Computed values

With HSE06 hybrid DFT, we obtain for Rh3Pt (Pm-3m, cubic) (remark: doubtful: it includes the strain energy of another functional's geometry) an E_form of -0.01 eV/atom.

Calculations on In2BP3 (I-4m2, tetragonal) (+3% axial strain in the [001] direction) with DFT (PBEsol) yield a lowest q = 0 optical phonon frequency ν_opt (minus sign if imaginary) of 50.50 1/cm, an average κ_L at 300 K of 14.09 W/(m K), a basal-plane (⊥ c) lattice thermal conductivity at T = 300 K of 15.48 W/(m K) and a directionally averaged lattice thermal conductivity at 300 K without isotope scattering of 14.16 W/(m K).

Calculations on Ga5AlN6 (Cmmm, orthorhombic) (-2% isotropic strain within the (001) plane) with DFT (PBEsol) yield a strain energy of 9.651 meV per atom and a half-trace of the in-plane stress tensor (compression negative) of -8.785 GPa.

Calculations on WPt2Ni2 (C2/m, monoclinic) with SevenNet-0 (machine-learned potential) (remark: doubtful: it relaxed to a cell whose proportions differ from the given one's by over 8%) yield a G_VRH of 59.59 GPa, an isotropic Young's modulus in the Voigt–Reuss–Hill (VRH) scheme of 165.8 GPa, a Poisson's ratio (Hill) of 0.391, a longitudinal sound velocity v_l (polycrystalline) of 4.441 km s⁻¹, a shear sound speed (polycrystalline) of 1.877 km s⁻¹ and a Debye temperature from elastic constants of 264.9 K.

With HSEsol, we obtain for CaMg2In2N4 (Cm, monoclinic) a calculated band-gap energy of 1.59 eV.

Calculations on Li4Ba2Ca2SbAs3 (Cm, monoclinic) with DFT (PBEsol) (remark: doubtful: it relaxed to a cell whose proportions differ from the given one's by over 8%) yield an effective mass of electrons of 0.42 mₑ.

With DFT-LDA, we obtain for KNi2Se2 (I4/mmm, tetragonal) (external pressure of 12 GPa) a density of electronic states g(E) within roughly 0.2 eV on either side of the Fermi level of 0.912 states/eV per atom.

Calculations on AgCuZnGeTe4 (I-4) with DFT (PBEsol) yield a cell volume per atom of 28.1 Å³/atom.